Calculated properties

Crystal & System & Functional & Remark & Result \\
\hline
amorphous SiO2 with 1.4 free OH per nm² & etch step (*O)3Si(OH) + HF(g) + H2O(g) → (*O)3SiF + H2O(g) + H2O(g) (HF replacing OH, with H2O as the proton's relay), at the Si that starts bonded to O at 1.62, O at 1.63, O at 1.65 and O at 1.66 Å, whose 1.62 Å bond breaks, 1.45 nm² cell & HSE06-D3(BJ)//r²SCAN+rVV10 with a CCSD(T) cluster correction & not checked against measurements; one patch of a glass that a learned potential made; one site of one small amorphous model; the surface is metastable, as it has a lower form & co-adsorption energy of both molecules before reaction (negative if bound) -1.15 eV; reaction energy (from the separated reactants to the separated products) -0.39 eV; reaction energy (from the separated reactants to the adsorbed products, before desorption) -1.05 eV; desorption energy of both gaseous products 0.66 eV \\
amorphous indium gallium zinc oxide with an atomic ratio of In:Ga:Zn = 3:2:1 & In atom (bonded to 5 O; 2.45 Å from the defect) at interstitial H (charge +1; as a hydroxyl; nearest metals Zn at 2.3 Å, In at 2.4 Å, In at 2.6 Å, In at 2.7 Å and In at 3.5 Å) & r2SCAN & not checked against measurements; a learned potential made the glass; without the cell's charged background, about 0.2 eV higher per unit of positive charge; with the core hole its sign may differ & initial-state In 1s binding-energy shift (relative to its element's mean in the defect-free film) 0.04 eV; initial-state In 1s binding-energy shift (relative to the same atom without the defect) 0.44 eV \\
anatase TiO2 co-doped with 1 Zn substituting for Ti and 2 interstitial H per 16 formula units & lowest in energy of the arrangements tried, cell shape and volume relaxed & PBEsol & the same calculation in r2SCAN+rVV10 missed its lab check; the rutile cell can't hold a distortion that may lower it; these methods wrongly put other TiO2 phases below rutile & energy relative to the rutile phase -29.5 meV per formula unit \\
gas-phase reaction CoCp(CO)2 + SiF(OSiH3)3 → CoF(CO)2 + Si(OSiH3)3(cyclo[CHCHCHCHCH]) & second reactant: a molecular model of a fluoride; surface modeled: silica & r²SCAN-D4//ωB97X-D3(BJ) & not checked against measurements; another of the model's groups binds in the highest saddle, which may lie too low & transition-state enthalpy at 298 K (relative to the separated reactants, singlet path, step 1 of 2) 197.8 kJ/mol \\
interstitial hydrogen in amorphous tin zinc oxide (Sn:Zn = 1:1) & site average & HSE06 (relaxed in HSE06) & a learned potential made the glass; probably too shallow; leaves out levels buried in the valence band, so may be too shallow & filled Kohn-Sham level of H relative to the conduction band minimum (charge -1) -1.91 eV \\
gas-phase dissociative electron attachment e⁻ + WCl5(NEt2) → WCl4(NEt2)⁻ + Cl & - & B2GP-PLYP-D3(BJ)//ωB97X-D3(BJ) & not checked against measurements & thermochemical threshold energy at 0 K -0.27 eV \\
a-TeO2 & reaction Te-O + HF → Te-F + H-O of one molecule with one Te-O bond, breaking one 1.89 Å bond, chosen for its low saddle-point energy, between an attacked Te with 4 O ligands and a leaving O linking 2 Te at an angle of 107° & r²SCAN on r²SCAN+rVV10 geometries & not checked against measurements; a learned potential made the glass & energy of the molecule beside the bond before it reacts (relative to the free gas and the empty glass) -0.63 eV \\
tetragonal perovskite barium titanate & point defect Bi_Ti & HSE06 & the perfect host is probably unstable at 0 K & distance from the Bi atom to its nearest neighbour, O (charge +1) 2.05 Å; displacement of the Bi atom from the lattice site (charge +1) 0.14 Å; distance from the Bi atom to its nearest neighbour, O (charge -1) 2.22 Å; displacement of the Bi atom from the lattice site (charge -1) 0.07 Å \\
a-ZrSiO4 & one Ar atom, at one cell's bottleneck, in a ring of 1 Zr, 6 Si and 7 O atoms, centred 1.68 Å from the nearest atom of the undisturbed glass, closest contact Ar to O 2.60 Å & r²SCAN on r²SCAN+rVV10 geometries & not checked against measurements; a learned potential made the glass & barrier to permeation (highest point of the easiest path through the glass, relative to the free gas) 2.45 eV; barrier to diffusion (highest point of the easiest path through the glass, relative to the lowest site) 2.29 eV \\
polar orthorhombic (Pca21) Hf0.75Zr0.25O2 with Ca on 3.12% of the cation sites and compensating vacancies on 1.56% of the O sites & stress-free, one quasi-random Hf23Zr8CaO63 cell & HSE06 on r²SCAN+rVV10 geometries & not checked against measurements & calculated band gap (counting any defect levels) 5.06 eV \\
diamond cubic silicon & Bi_Si–Au_Si center, energetically preferred configuration in each charge state & DD-r²SCAN & the spin is unsure & relaxation volume (charge +1, Fermi level at the valence band top) 18.8 Å³; relaxation volume (charge +1, Fermi level at the conduction band bottom) 16.1 Å³; slope of the formation energy with tensile biaxial strain in the (001) plane (charge +1, Fermi level at the valence band top, minimum over orientations) -194 meV/%; slope of the formation energy with tensile biaxial strain in the (001) plane (charge +1, Fermi level at the valence band top, maximum over orientations) -53 meV/%; slope of the formation energy with tensile strain under uniaxial stress along [110] (charge +1, Fermi level at the valence band top, minimum over orientations) -107 meV/%; slope of the formation energy with tensile strain under uniaxial stress along [110] (charge +1, Fermi level at the valence band top, maximum over orientations) 24 meV/% \\
bare Ag(111) surface & ordered monolayer of the phosphonic acid C6H7O3P (R-PO(OH)2 → RPO3* + H2, R = phenyl), 4.63 molecules per square nanometre, with 2 in the computational cell & r²SCAN+rVV10 on rev-vdW-DF2 geometries & not checked against measurements & reaction energy per molecule (from the uncoated surface and the gas, negative if favourable) -0.34 eV; work function of the uncoated surface 4.53 eV \\
bare Pnma-NiSi(010) (shortest cell edge along b) & C atom (bonded to 2 H, N and C; C-N 1.47 Å, C-C 1.52 Å; one of 2 alike) of intact adsorbed SiH2(NEt2)2, surface coverage 0.44 nm⁻² & r²SCAN ΔSCF on r²SCAN+rVV10 geometries & its lab check passed, but had no case like this; the thin slab distorts; the surface is metastable, as it has a lower form; a charge-transfer final state, so the main line may lie higher & core-level C 1s binding energy (from the Fermi level, calibrated to one measured line) 286.18 eV \\
a 5-layer stack of InSe in AbbA BccB AbbA BccB CaaC stacking & sites lettered from the bottom, anions in capitals & optB86b-vdW & not checked against measurements & mean electrostatic potential at layer 2's atoms minus layer 1's (from the bottom) 10.5 mV; mean electrostatic potential at layer 3's atoms minus layer 2's (from the bottom) 14.8 mV; mean electrostatic potential at layer 4's atoms minus layer 3's (from the bottom) -10.7 mV; mean electrostatic potential at layer 5's atoms minus layer 4's (from the bottom) -28.9 mV \\
bixbyite indium oxide & Zn_In–Ti_In center, charge +1, spin 1/2, on the In site with 6 O at a mean 2.19 Å and the In site with 6 O at a mean 2.19 Å, about C1 symmetry, nucleus: In with 6 O at 2.12 to 2.26 Å, 2.26 Å from the atom with the most spin & r²SCAN on HSE06 geometries & a lower, rearranged state exists; the isotropic part lacks core polarization & isotropic ¹¹⁵In hyperfine coupling a -55.8 MHz; axial ¹¹⁵In hyperfine coupling b (A∥ = a + 2b) -2.26 MHz \\
clean W(110) surface & C atom (in C8H24N4Ta; bonded to 3 H and N; one of 8 alike) of the adsorbed product of the step Ta(NMe2)5 → Ta(NMe2)4* + NMe2*, surface coverage 0.88 nm⁻² & PBEsol ΔSCF on r²SCAN+rVV10 geometries & its lab check passed, but had no case like this; the product may have lower forms & core-level C 1s binding energy (from the Fermi level, calibrated to one measured line) 285.66 eV \\